Calculated properties

At the DFT-r2SCAN level, an Y2AgCd(102) slab (P4/mmm) shows a surface energy σ of 1.07 J m⁻².

At the DFT-r2SCAN level, CuMn31N32 (I4/mmm) shows an enthalpy of formation of -0.55 eV/atom.